DFT results

Within PET-OMat-S+D3(BJ) (machine-learned potential), In2GeTe(110) in I-42d, No. 122 (film 9.0 angstroms in thickness) is found to have a surface energy γ of 0.50 J/m^2.

Within HISS, a Bi atom occupying a Mg lattice site in MgAu2F8 in P21/c, No. 14 (1/4 substitution) is found to have a theoretical HOMO-LUMO gap of 3.599 eV, a net μ_spin per cell of 1 Bohr magnetons and a largest local spin magnetic moment μ_spin of 0.688 Bohr magnetons.

Within DFT (PBEsol), B1 NpSb(001) (film 18.4 angstroms in thickness) is found to have a surface energy γ of 0.80 J/m^2.

Within DFT (PBEsol), a neutral I vacancy in KHgC2N2I in Cmcm, No. 63 (28 atoms/cell) is found to have a theoretical largest gap near E_F of 2.449 eV and a theoretical HOMO-LUMO gap of 0.000 eV.

AuAg4(110) in I4/mmm, No. 139 (film 6.1 angstroms in thickness) was studied in r2SCAN meta-GGA, where its mean distance to the closest neighbouring atom equals 2.860 Å, its height difference between the highest and lowest nuclei in the film equals 4.073 Å and its minimum atomic pair distance r_min equals 2.847 Å.

A neutral Sc vacancy in ScCo4Al3 in P4/mmm, No. 123 (32 atoms/cell) was studied in r2SCAN meta-GGA, where its electronic density of states near the Fermi level (within about 0.4 eV) equals 0.350 states/eV per atom.

Ge substituting for In in InAl2As3 in Cc (1 in 8) was studied in HSE06 hybrid DFT, where its theoretical largest gap near E_F equals 1.396 eV and its theoretical HOMO-LUMO gap equals 0.000 eV.

CdHg4SSe4 in Imm2, No. 44 was studied in DFT-LDA, where its theoretical HOMO-LUMO gap equals 0.000 eV.

Within DFT-LDA, MgTe(010) in Pmmn, No. 59 (film 7.0 angstroms in thickness) (remark: doubtful: it includes the strain energy of another functional's geometry) is found to have a surface energy γ of 0.34 J/m^2.

Hf3Mn2Pd(110) in P4/mmm, No. 123 (film 6.7 angstroms in thickness) was studied in r2SCAN meta-GGA, where its magnetic moment per atom equals 0.64 μB per atom.

Hf4CoBi2(101) in I4/mcm, No. 140 (film 11.5 angstroms in thickness) was studied in vdW-DF3-opt2 (remark: doubtful: it includes the strain energy of another functional's geometry), where its surface energy γ equals 1.69 J/m^2.

Lu2O2Se(11-20) in P63/mmc, No. 194 (film 5.6 angstroms in thickness) was studied in vdW-DF-cx, where its electron affinity (EA) equals 2.96 eV.

Sr2MnTe2F2 in P-4m2, No. 115 was studied in r2SCAN meta-GGA, where its a equals 4.252 Å and its c equals 9.519 Å.

Ti substituting for La in NaLa2FeO6 in R-3 (1 in 6) was studied in r2SCAN+rVV10, where its theoretical largest gap near E_F equals 1.080 eV and its theoretical HOMO-LUMO gap equals 0.051 eV.

Ta substituting for Zr in ZrNbCu2Si4 in P4mm (1 in 4) was studied in r2SCAN+SOC, where its electronic density of states near the Fermi level (within about 0.4 eV) equals 0.197 states/eV per atom.

Li3Hg2In3Se8 in P-4, No. 81 was studied in vdW-DF2, where its V/N equals 29.6 A^3/atom.

CuH(11-20) in P63mc, No. 186 (film 4.2 angstroms in thickness) was studied in rSCAN, where its electron affinity (EA) equals 3.75 eV.

Within DFT-LDA, a neutral Ti vacancy (site 3 of 4) in Ti7CN6 in C2/m, No. 12 (42-atom supercell, referenced to the pure elements) (remark: doubtful: it includes the strain energy of another functional's geometry) is found to have a formation energy E_f of 4.18 eV.

Within r2SCAN+SOC, a Zr atom occupying a Nb lattice site in NbVMo6 in Amm2, No. 38 (1/4 substitution) is found to have an electronic density of states near the Fermi level (within about 0.4 eV) of 0.518 states/eV per atom.

Au2Ag8In in C2/m, No. 12 was studied in SevenNet-0 (machine-learned potential), where its K_0 equals 93 GPa.

Fr3CsCuBr3 in Amm2, No. 38 was studied in HSE06 hybrid DFT, where its theoretical bandgap energy equals 2.58 eV.

An As atom occupying a P lattice site in BaHfP2O8 in C2/m, No. 12 (1/6 substitution) was studied in DFT (PBEsol), where its ΔE_sub equals 4.00 eV.

Within r2SCAN meta-GGA, Sc4In2O(001) in I4/mmm, No. 139 (film 7.5 angstroms in thickness) is found to have a mean distance to the closest neighbouring atom of 2.468 Å, a height difference between the highest and lowest nuclei in the film of 4.657 Å and a minimum atomic pair distance r_min of 2.164 Å.

Within r2SCAN+D3(BJ), a P atom occupying a S lattice site (site 1 of 2) in a sheet of Zr3S5Te (1/20 substitution) (remark: doubtful) is found to have a vacuum work function of 6.33 eV.